Calculated properties

HSE06 on r²SCAN geometries run on glassy InGaZnO₄, Ga atom (bonded to 4 O; 2.69 Å from the defect) at interstitial H (charge -1; as a hydroxyl; nearest metals Zn at 2.6 Å, Ga at 2.7 Å, In at 2.7 Å, Zn at 2.8 Å and Ga at 2.8 Å) (remark: such values missed their lab check; a learned potential made the glass; metals trap two of the electrons, and in HSE06 such forms are almost never as stable as charge +1) finished: gallium-71 quadrupolar coupling C_Q = -17.1 MHz